[Stillinger-Weber (force field)] Zn2Cd4SeTe5 (No. 25), +1.6% isotropic strain within the (010) plane: elastic strain energy = 4.221 meV atom⁻¹, direction-averaged in-plane stress σip (positive for tension) = 1.345 GPa